Crystal	Method	Remark	Result
Ag(111) on Sr-ended SrZrO3(101) (orthorhombic perovskite structure)	r2SCAN+rVV10	this method failed a lab check: a work of adhesion's change between two substrates	interface separation energy 0.71 J m⁻²; work of adhesion Wad (at most 2γ_metal) 0.71 J m⁻²; equilibrium contact angle 115 degrees
NiAl(110) [Pm3̄m] deposited on SrBi₂Ta₂O₉(110) [Cmc2₁]	r2SCAN+rVV10	this method failed a lab check: work of separation	work of separation per unit area 1.10 J m⁻²
Pnma GeS(001) on I4/mmm CsAuCl3(112)	r2SCAN+rVV10	-	work of separation per unit area 0.19 J m⁻²; shortest nearest-neighbour distance across the interface 3.18 Å; interfacial dipole energy -0.43 eV
P6422 TaSi2(0001) on Pa-3 RuS2(100)	r2SCAN+rVV10	this method failed a lab check: work of separation	work of separation per unit area 2.21 J m⁻²
Pm-3m FeRh(100) on P42/mnm CoF2(110)	r2SCAN+rVV10	this method failed a lab check: work of separation	work of separation per unit area 1.63 J m⁻²
Tl(0001)–AlN(112̄0) (wurtzite type) interface	r2SCAN+rVV10	this method failed its lab check	interface separation energy 0.66 J m⁻²; work of adhesion Wad (at most 2γ_metal) 0.66 J m⁻²; equilibrium contact angle 66 degrees
Fm-3m NdSe(100) on Pnnm Pd2B(010)	r2SCAN+rVV10	-	work of separation per unit area 1.86 J m⁻²; shortest nearest-neighbour distance across the interface 2.58 Å; contact potential difference (CPD) -2.06 eV
Ga(010) on ZrO2(100) (polar orthorhombic hafnia structure)	r2SCAN+rVV10	this method failed a lab check: a work of adhesion's change between two substrates	interface separation energy 0.85 J m⁻²; work of adhesion Wad (at most 2γ_metal) 0.85 J m⁻²; equilibrium contact angle 111 degrees